Computed values

compound & symmetry & theory & energy of formation [eV per atom] \\
\hline
GaTi8Si2 & C2/m & DFT-r2SCAN & -0.44 \\
In2NpCl3F3 & Amm2 & DFT-r2SCAN & -2.34 \\
Co2La2P2N & C2/m & DFT-r2SCAN & -1.09 \\
garnet-type Ga3Sc2La3O12 & - & DFT-r2SCAN & -3.22 \\
Sn7Ti10 & P-31m & DFT-r2SCAN & -0.39 \\
SrRh2Ge2 & I4/mmm & DFT-r2SCAN & -0.85 \\
C20H12Cl2N2 & P-1 & r2SCAN+rVV10 & 0.02 \\
In6ZrSc & P4/mmm & DFT-r2SCAN & -0.34 \\
NaK5O2Br2 & Amm2 & r2SCAN+rVV10 & -1.54 \\
TcCs2Br5F & I4mm & r2SCAN+rVV10 & -1.59 \\
AlIr4Ti3 & Pmma & DFT-r2SCAN & -0.95 \\
CoSmGe & Pnma & DFT-r2SCAN & -0.59 \\